According to rev-vdW-DF2, a (010)-oriented surface of Pd₈GaTe₂ [P1̄] (slab thickness = 12.0 Å) (remark: doubtful: it includes the strain energy of another functional's geometry) has a surface energy of 1.01 J/m².

According to EV93, palladium substituting for iron (PdFe) (next to 2 Fe and 6 Si) in diiron silicide [P3̄m1] (site fraction 1/24) has a density of states within about 0.4 eV of the Fermi level of 0.587 states/eV per atom, a spin polarisation near the Fermi level of 27.83 %, a net spin moment of the cell of 26.29 μB and a largest spin moment on one atom of 2.677 μB.

At the r2SCAN level, the (010) surface of ScAg2Zn [Cmcm] (10.2 Å film) shows a density of states within about 0.2 eV of the Fermi level of 0.483 states/eV per atom.

According to r2SCAN+D4, rubidium substituting for cesium (RbCs) (10-fold site) in CsPH [P1] (site fraction 1/12) has a substitution energy of 0.15 eV.

At the HSE06@PBE level, a (001)-oriented surface of KHgSe [C2/m] (slab thickness = 21.7 Å) shows an electron affinity of 2.29 eV.

According to rVV10, iodine substituting for selenium (ISe) (site 3 of 7) in Nb₂W₂Se₇Te [P1] (site fraction 1/14) has a density of states within about 0.4 eV of the Fermi level of 0.451 states/eV per atom.

At the OFR2 level, HfTaN₂ [P3̄m1] shows a density of states within about 0.2 eV of the Fermi level of 0.411 states/eV per atom and a mean Fermi velocity of 4.849 10⁵ m/s.

According to vdW-DF, a (110)-oriented surface of Mg₄IrCu [P4/mmm] (slab thickness = 9.1 Å) has a work function of 3.55 eV.

According to optB88-vdW, Zr₆V₅BiC₂ [Cm] (dopants close together) (remark: doubtful: the cells may differ in a second way, such as a distortion that only some of them made, so their differences needn't come from the stated change) has a density of states within about 0.4 eV of the Fermi level of 1.056 states/eV per atom.

According to GAM, CoPdSb2 [P-3m1] has a volume of 19.0 Å³ per atom.

At the HSE06 level, titanium substituting for scandium (TiSc) (next to 1 Co, 4 Rh, 6 Sc and 3 Zn) in Sc₄Rh₂CoZn [R3̄m] (site fraction 1/16) shows a substitution energy of 0.42 eV.

At the PBEsol level, strontium substituting for sodium (SrNa) in Cs₂NaCoF₆ [R3̄m] (site fraction 1/4) (remark: doubtful: the cells may be in different spin or electronic states, so their differences needn't come from the stated change) shows a theoretical widest gap near the Fermi level of 1.377 eV.